DFT results

Bi3SbSeTe5 in Imm2, orthorhombic | PBEsol (remark: doubtful: the cell and its end members may not have kept one structure) | mixing energy relative to Sb4SeTe5 and Bi4SeTe5 in the Imm2 structure 2.029 meV atom⁻¹